* MgRuPtAl [F-43m]: HSEsol calculated band gap 0.0 eV
* tetragonal ordered PtS0.5Se0.5 [P-4m2]: HSE06 (remark: doubtful: the k-points may have missed a band edge, or a crossing of bands) calculated band gap 1.5 eV
* 4Ha-TaSe2, -3% equibiaxial strain in (0001), other strain components zero: rVV10 calculated band gap 0.0 eV; vs experiment: unstrained TaSe2 (phase not stated): band gap 0 eV (a metal, no gap)
* orthorhombic ordered Mg0.5Cd0.25Hg0.25S0.5Se0.5 [Pmm2]: PBEsol calculated band gap 1.1 eV
* MgSnBr6 [R-3], -1.5% biaxial strain in the (0001) plane: HSE06 calculated band gap 2.3 eV
* tetragonal ScRuGa5 [P4/mmm]: MS1 calculated band gap 0.0 eV
* monoclinic ordered AgScS1.5Se0.5 [C2], +2% equibiaxial strain in (001): HSE06 calculated band gap 2.7 eV
* rhombohedral ordered Cd0.2Zn0.8S0.4Te0.6 [R3m], +0.8% equibiaxial strain in (10-10): r2SCAN calculated band gap 0.8 eV